Calculated properties

gas-phase dissociative ionization e⁻ + AsHMe2 → AsMe2⁺ + H + 2 e⁻
functional: PBE0-D3(BJ)//ωB97X-D3(BJ)
remark: not checked against measurements
minimum energy thermochemically required for the reaction at 0 K: 10.81 eV

gas-phase dissociative electron attachment e⁻ + SiMe2Cl → SiMeCl⁻ + CH3
functional: r2SCAN-D4//ωB97X-D3(BJ)
remark: not checked against measurements
minimum energy thermochemically required for the reaction at 0 K: 1.49 eV

gas-phase dissociative ionization e⁻ + BH2(SiMe3) → BH(SiMe3) + H⁺ + 2 e⁻
functional: CCSD(T)//ωB97X-D3(BJ)
remark: not checked against measurements
minimum energy thermochemically required for the reaction at 0 K: 17.86 eV

reaction CoOI2(g) + e⁻ → CoOI(g) + I⁻(g)
functional: PBE0-D3(BJ)//ωB97X-D3(BJ)
remark: not checked against measurements; a ground state's spin is unsure; an electronic state is unsure
minimum energy thermochemically required for the reaction at 0 K: -2.15 eV

gas-phase CF3⁺ production via e⁻ + C2F5 → CF3⁺ + CF2 + 2e⁻, parent molecule: pentafluoroethyl radical
functional: r2SCAN-D4//ωB97X-D3(BJ)
remark: not checked against measurements
minimum energy thermochemically required for the reaction at 0 K: 11.68 eV

dissociative electron attachment to gas-phase B(OH)3 producing B(OH)2⁻ and OH
functional: r2SCAN-D4//ωB97X-D3(BJ)
remark: not checked against measurements
minimum energy thermochemically required for the reaction at 0 K: 5.75 eV

the gas-phase dissociative ionization e⁻ + ScCl3(AsH3) → ScCl2(AsH3)⁺ + Cl + 2 e⁻
functional: PBE0-D3(BJ)//ωB97X-D3(BJ)
remark: not checked against measurements
minimum energy thermochemically required for the reaction at 0 K: 11.48 eV

the gas-phase dissociative electron attachment e⁻ + GaCl2(OSiMe3) → GaCl(OSiMe3)⁻ + Cl
functional: B2GP-PLYP-D3(BJ)//ωB97X-D3(BJ)
remark: not checked against measurements
minimum energy thermochemically required for the reaction at 0 K: 1.37 eV

gas-phase negative ion formation via e⁻ + MoF5(OH) → MoF4(OH)⁻ + F
functional: r2SCAN-D4//ωB97X-D3(BJ)
remark: not checked against measurements
minimum energy thermochemically required for the reaction at 0 K: 1.36 eV

gas-phase dissociative ionization e⁻ + GaH2(NHMe) → GaH2 + NHMe⁺ (rearranged) + 2 e⁻
functional: B2GP-PLYP-D3(BJ)//ωB97X-D3(BJ)
remark: not checked against measurements
minimum energy thermochemically required for the reaction at 0 K: 9.69 eV

gas-phase dissociative ionization e⁻ + Y(EtCp) → Y⁺ + EtCp + 2 e⁻
functional: ωB97M-V//ωB97X-D3(BJ)
remark: not checked against measurements; a ground state's spin is unsure; spin-contaminated
minimum energy thermochemically required for the reaction at 0 K: 10.16 eV

the gas-phase dissociative ionization e⁻ + AlCl2(NC4H8) → AlCl(NC4H8)⁺ + Cl + 2 e⁻, ligand: pyrrolidino
functional: CCSD(T)//ωB97X-D3(BJ)
remark: not checked against measurements
minimum energy thermochemically required for the reaction at 0 K: 12.07 eV

gas-phase dissociative electron attachment e⁻ + AlMe2(NHtBu) → AlMe(NHtBu)⁻ + CH3
functional: ωB97M-V//ωB97X-D3(BJ)
remark: not checked against measurements
minimum energy thermochemically required for the reaction at 0 K: 2.62 eV

gas-phase dissociative ionization e⁻ + InMe2(SiMe3) → InMe2 + SiMe3⁺ + 2 e⁻
functional: ωB97M-V//ωB97X-D3(BJ)
remark: not checked against measurements
minimum energy thermochemically required for the reaction at 0 K: 8.76 eV

gas-phase dissociative electron attachment e⁻ + InH(OtBu) → InH⁻ + OtBu
functional: B2GP-PLYP-D3(BJ)//ωB97X-D3(BJ)
remark: not checked against measurements
minimum energy thermochemically required for the reaction at 0 K: 1.76 eV

F⁻ formation from gaseous GeHF by electron-induced ion-pair dissociation, leaving GeH⁺
functional: PBE0-D3(BJ)//ωB97X-D3(BJ)
remark: not checked against measurements
minimum energy thermochemically required for the reaction at 0 K: 9.77 eV